Calculated properties

Q: What does DFT-PBEsol give for a neutral Ge vacancy (site 2 of 2) in Si2CGe [P3m1] (32-atom cell)?
A: The mean radial shift ⟨Δr⟩ of the defect's first neighbours (negative if inward) is -0.554 Å and the maximum host-atom displacement Δr_max is 1.771 Å.

Q: What does DFT-PBEsol give for a neutral Si vacancy in beta-Si3N4 [P63/m] (28-atom cell)?
A: The mean radial shift ⟨Δr⟩ of the defect's first neighbours (negative if inward) is 0.104 Å and the maximum host-atom displacement Δr_max is 0.156 Å.

Q: What does DFT-PBEsol give for a neutral In antisite on the Sb site (site 3 of 4) in orthorhombic In5AlSb6 [Pmm2] (24-atom host supercell)?
A: The mean radial shift ⟨Δr⟩ of the defect's first neighbours (negative if inward) is -0.019 Å and the maximum host-atom displacement Δr_max is 0.050 Å.

Q: What does DFT-PBE give for the neutral Ti vacancy in orthorhombic TiTaSi4 [F222] (36-atom host supercell)?
A: The mean radial shift ⟨Δr⟩ of the defect's first neighbours (negative if inward) is -0.029 Å and the maximum host-atom displacement Δr_max is 0.142 Å.

Q: What does DFT-PBEsol give for a neutral Ni antisite on the Co site in tetragonal CoPtNi [I4mm] (27-atom host supercell)?
A: The mean radial shift ⟨Δr⟩ of the defect's first neighbours (negative if inward) is 0.015 Å and the maximum host-atom displacement Δr_max is 0.046 Å.

Q: What does PBE+D3(BJ) give for a neutral Se antisite on the W site (site 2 of 2) in orthorhombic NbW2MoSe8 [Pmm2] (24-atom host supercell)?
A: The mean radial shift ⟨Δr⟩ of the defect's first neighbours (negative if inward) is 0.189 Å and the maximum host-atom displacement Δr_max is 0.491 Å.

Q: What does DFT-PBEsol give for a neutral Li antisite on the Na site in monoclinic NaLiY2O4 [P2_1] (32-atom host supercell)?
A: The mean radial shift ⟨Δr⟩ of the defect's first neighbours (negative if inward) is -0.093 Å and the maximum host-atom displacement Δr_max is 0.104 Å.

Q: What does DFT-PBEsol give for a neutral Al vacancy in Cu2GaAlO4 [C2/m] (under +2.4% of biaxial strain in the (10-10) plane, 32-atom cell)?
A: The mean radial shift ⟨Δr⟩ of the defect's first neighbours (negative if inward) is 0.176 Å and the maximum host-atom displacement Δr_max is 0.185 Å.

Q: What does DFT-PBE give for the neutral O vacancy (site 5 of 5) in orthorhombic BaTiO3 [C222_1] (30-atom host supercell)?
A: The mean radial shift ⟨Δr⟩ of the defect's first neighbours (negative if inward) is 0.115 Å and the maximum host-atom displacement Δr_max is 0.257 Å.

Task: estimate the DFT-r2SCAN result for a neutral Zn antisite on the Be site in rhombohedral BeZn3S4 [R3m] (32-atom host supercell).
Answer: mean radial shift ⟨Δr⟩ of the defect's first neighbours (negative if inward) 0.135 Å and maximum host-atom displacement Δr_max 0.161 Å

Task: estimate the DFT-r2SCAN result for the neutral W vacancy (site 2 of 2) in orthorhombic W2MoN3 [Amm2] (30-atom host supercell).
Answer: mean radial shift ⟨Δr⟩ of the defect's first neighbours (negative if inward) 0.069 Å and maximum host-atom displacement Δr_max 0.108 Å

Task: estimate the DFT-r2SCAN result for the neutral Sn vacancy in orthorhombic SnSiO4 [C222_1] (24-atom host supercell).
Answer: mean radial shift ⟨Δr⟩ of the defect's first neighbours (negative if inward) 0.475 Å and maximum host-atom displacement Δr_max 0.933 Å